DFT results

We ran r²SCAN+rVV10 on Cu-site Fe in Pt7Cu2 [P-31m, no. 162] (1 out of 6) and found that its electronic density of states near the Fermi level (within about 0.4 eV) is 0.921 states/eV per atom, its spin polarization P close to the Fermi level is -4.13 %, its net spin magnetic moment per cell is 5.285 μB and its largest local magnetic moment (spin contribution) is 3.630 μB.
We ran GGA-PBEsol on Hf-site Sc (site 2 of 3) in Hf5Ru6Sn [Immm, no. 71] (20% Sc substitution) and found that its electronic density of states near the Fermi level (within about 0.4 eV) is 0.304 states/eV per atom.
When Fr2PdBr6 [Fm-3m, no. 225] is calculated with SCAN+rVV10, the calculated maximum bandgap in the neighbourhood of the Fermi energy is 1.009 eV and the calculated HOMO-LUMO gap is 1.009 eV.
We ran HSE06 on a (110)-oriented InGaSb2 surface [Pmc2_1, no. 26] (3.9 Å thin film) and found that its calculated VBM–CBM gap is 1.82 eV. Experiment gives bulk Ga0.5In0.5Sb (alloy, F-43m) a band gap of 0.43 eV.
We ran MACE-MPA-0 (machine-learned potential) on Au3Cu2 [I4/mmm, no. 139] and found that its bulk modulus B0 is 132 GPa.
We ran HSE06 on Au-site Li (next to 2 Ni and 6 Sn) in Ni2Au3CuSn6 [P-31m, no. 162] (1 out of 9) and found that its electronic density of states near the Fermi level (within about 0.4 eV) is 0.314 states/eV per atom.
When Cd-site Hg in wurtz-stannite Cu2CdSiSe4 (1 out of 4) is calculated with HSE06, the calculated maximum bandgap in the neighbourhood of the Fermi energy is 1.412 eV and the calculated HOMO-LUMO gap is 1.412 eV.
We ran SevenNet-0 (machine-learned potential) on MgCd2CuO4 [Cmmm, no. 65] (remark: doubtful: the cell and its end members may not have kept one structure) and found that its energy of mixing ΔE_mix (reference states: MgCd3O4 and MgCu3O4, both in space group Cmmm) is 43.64 meV per atom.
We ran SevenNet-l3i5 (machine-learned potential) on N-site F (site 2 of 3) in Nb3CN2 [P-6m2, no. 187] (1 out of 16) and found that its energy of substitution is -0.26 eV.
When WN [Pm-3m, no. 221] is calculated with OFR2, the electronic density of states near the Fermi level (within about 0.4 eV) is 0.275 states/eV per atom.
When the (100) surface of AlSiP3 [Pnma] (5.9 Å film) is calculated with GGA-PBEsol (remark: doubtful: the cells may differ in a second way, such as a distortion that only some of them made, so their differences needn't come from the stated change), the surface energy is 0.59 J m-2.
We ran LDA on a (100)-oriented LaSc2Ga2 surface [I4/mmm, no. 139] (8.8 Å thin film) and found that its workfunction is 3.20 eV.